crystal; symmetry; system; method; remark; result
cubic Al; #225; Si on one Al site paired with F displaced from the center of a second, vacant Al site, supercell of 108 sites, pair distance 3.34 Å, ideal sites 4.88 Å apart, 2 shared host neighbours, F with 3 neighbouring Al; PBEsol on rescaled r²SCAN geometries; "the same calculation in r2SCAN missed its lab check on indium's pairs in Cu and Ag; takes r2SCAN's k-mesh correction, which is too large for this functional; may include binding to the vacancy beside F"; binding energy (positive if they attract) -0.005 eV
a 6-atom Ni cluster on monolayer h-BN; -; lowest form found, unreacted with the surface; PBEsol; "the same calculation in r2SCAN+rVV10 missed its lab check; the program warned about an electronic state; a cluster changed between flat and heaped in this method; the flat form isn't level"; "binding energy per atom against isolated adatoms (positive if bound) 1.73 eV; energy to detach one atom as an isolated adatom 2.23 eV; energy per atom relative to the bulk metal 2.20 eV; binding energy per atom against free atoms (positive if bound) 3.25 eV; energy to split into adsorbed clusters of 4 and 2 atoms 2.88 eV; energy to split into adsorbed clusters of 3 and 3 atoms 3.14 eV"
H-terminated Si0.5Ge0.5(100)-(2×1) (one H per dimer atom); -; reaction Si-H* + PCl3 → Si-Cl* + PHCl2, in-plane cell area 1.22 nm², pressure of the gas 10 Pa; transition-state theory on r²SCAN+rVV10; "this method missed its lab check on sticking probabilities; one random arrangement of the alloy; the saddle covers only part of the step; with estimated vibrations"; "log10 of the prefactor of the reaction from the adsorbed state in s⁻¹ (250 °C) 11.9; log10 of the rate constant of the reaction from the adsorbed state in s⁻¹ (250 °C) -0.2"
rhombohedral AgMo6S8; #148; r2SCAN-optimized geometry; PBEsol; -; mean Fermi velocity 2.13 ×10⁵ m/s
reaction Ir(acac)(CO)2(g) + 9/4 N2H4(g) → Ir(s) + 4 CO(g) + 2 H2(g) + 9/4 N2(g) + 3 CH4(g); -; acac: acetylacetonate; CCSD(T) with measured sublimation enthalpies; -; reaction enthalpy at 298 K -2.19 eV
ZrNiBi; F-43m; r2SCAN structure; PBEsol + Boltzmann transport with a constant mean free path; not checked against measurements; "transverse orbital magnetoresistance Δρ/ρ (averaged over three axes, with field times mean free path at 100 T nm) 0.78 %; transverse orbital magnetoresistance Δρ/ρ (averaged over three axes, with field times mean free path at 1000 T nm) 15 %; longitudinal orbital magnetoresistance Δρ/ρ (averaged over three axes, with field times mean free path at 100 T nm) 0.47 %; longitudinal orbital magnetoresistance Δρ/ρ (averaged over three axes, with field times mean free path at 1000 T nm) 4.5 %"
amorphous multicomponent oxide with In, Ga and Zn cations in a mole ratio of 10:1:1; -; "O atom (bonded to 4 In; 3.96 Å from the defect) at an O vacancy (charge 0; the missing O was bonded to 4 In; nearest metals In at 1.7 Å, In at 2.3 Å, In at 2.6 Å, In at 2.7 Å and Ga at 3.4 Å)"; r2SCAN; "not checked against measurements; a learned potential made the glass; it may ionize in a larger cell; with the core hole its sign may differ"; "initial-state O 1s binding-energy shift (relative to its element's mean in the defect-free film) 0.33 eV; initial-state O 1s binding-energy shift (relative to the same atom without the defect) 0.07 eV"
a-In-Zn-O (cation ratio In:Zn = 5:1); -; O atom (bonded to 3 In at 2.04 to 2.14 Å), pristine structure from quench run 1; HSE06 on r²SCAN geometries; "such values missed their lab check; a learned potential made the glass"; quadrupole coupling C_Q of ¹⁷O 4.99 MHz